r2SCAN+rVV10 run on NaTl2SbTe4 (#121) finished: mass per unit volume = 6.59 g/cm³, energy relative to the most stable decomposition products = 50 meV/atom, cohesive energy (E_coh) = 2.69 eV/atom